First-principles data

With r²SCAN+rVV10, we obtain for Cs2CrSe2S [C2/c] an average Bader volume of Cs of 38.4 Å3, an average Bader volume of Cr of 10.9 Å3, an average Bader volume of Se of 34.5 Å3 and an average Bader volume of S of 38.2 Å3. Calculations on GaY$_{3}$C$_{3}$ [Pmma, orthorhombic] with r2SCAN yield a shear modulus μ of 54.4 GPa, an E of 135 GPa, a Poisson's ratio of 0.24, a mass density of 4.98 g/cm^3, a B of 87.1 GPa and an A$_{U}$ of 0.15. Calculations on OsCa$_{3}$NaO$_{6}$ [R$\bar{3}$c, rhombohedral] with r2SCAN yield a largest local spin moment inside an integration sphere of 1.34 Bohr magnetons, a splitting between spin-up and spin-down bands averaged over the top 1 eV of filled states of 0.008 eV, an average spin splitting within 1 eV above the conduction band minimum of 0.010 eV and an energy difference E$_{non}$-AM − E$_{AM}$ between the most stable non-altermagnetic and altermagnetic orders of 15 meV per magnetic atom. Calculations on Sr$_{5}$O$_{14}$P$_{3}$ [P6$_{3}$/m, hexagonal] with r2SCAN yield an average Bader charge of Sr of 1.68 e, an average Bader charge of P of 3.86 e and an average Bader charge of O of -1.43 e. Calculations on Bi$_{4}$Y$_{5}$Se [I4/m, tetragonal] with r²SCAN+rVV10 yield a shear modulus μ of 39.6 GPa, an E of 98.4 GPa, a Poisson's ratio of 0.24, a mass density of 7.61 g/cm^3, a B of 64.2 GPa and an A$_{U}$ of 1.1. Calculations on Ge2Mn2Tb [I4/mmm] with r2SCAN yield an EFG tensor eigenvalue V$_{zz}$ for Mn of 0.14 ×10²¹ V/m², an asymmetry parameter η of the Mn EFG tensor of 0.98, a magnitude of the Mn quadrupole coupling constant of 1.10 MHz, a highest Mn NQR frequency of 0.292 MHz, an EFG tensor eigenvalue V$_{zz}$ for Ge of 9.32 ×10²¹ V/m² and an asymmetry parameter η of the Ge EFG tensor of 0.00. With r2SCAN, we obtain for Cs$_{2}$TiO$_{8}$P$_{2}$ [P2$_{1}$2$_{1}$2$_{1}$, orthorhombic] a bulk modulus B$_{0}$ of 29 GPa. Calculations on C$_{8}$H$_{20}$Cl$_{2}$CoN$_{4}$O$_{4}$ [P$\bar{1}$, triclinic] with r²SCAN+rVV10 yield a magnitude of the Cl quadrupole coupling constant of 9.72 MHz and a highest Cl NQR frequency of 4.97 MHz.